Computed values

triclinic Ni$_{3}$Na$_{2}$O$_{5}$ in #2 (temperature: 300) was studied in Boltzmann equation in r²SCAN+U (remark: without scattering by spins), where its mean lattice thermal conductivity in r2SCAN+U at 300 K equals 7.72 W/(m K), its lattice thermal conductivity in its worst direction at 300 K by the Boltzmann equation in r2SCAN+U equals 5.49 W/(m K) and its ratio of the best direction's lattice thermal conductivity to the worst's at 300 K by the Boltzmann equation in r2SCAN+U equals 1.94.

Within r²SCAN+rVV10, the (010) face of monoclinic InZnAgSe$_{3}$ in #8 is found to have a surface energy of 0.5 J/m2.

Within DFT-r2SCAN, tetragonal Bi$_{8}$Cu$_{3}$La$_{4}$ in #115 is found to have a magnetic moment of 0.0 μB/atom.

Within DFT-r2SCAN, orthorhombic BaLi$_{2}$I$_{4}$ in #66 is found to have a shear modulus of 8 GPa and a Young's modulus of 21 GPa.

O3-type CrNaO$_{2}$ was studied in r²SCAN+U, where its shear modulus equals 92 GPa and its Young's modulus equals 225 GPa.

Within DFT-r2SCAN, hexagonal Ga$_{12}$SrO$_{19}$ in #186 is found to have a free path beyond which half of the heat is carried at 300 K by the Boltzmann equation in r2SCAN of 3.3 nm and a share of the heat-carrying phonons' scattering that is by four-phonon collisions at 300 K by the Boltzmann equation in r2SCAN of 10.2 %.

Within DFT-r2SCAN, orthorhombic CoFeSm in #74 is found to have a volume of 17 Å³/atom.

Within DFT-HSE06, trigonal AlGeO$_{3}$ in #162 is found to have a calculated band gap of 5.0 eV.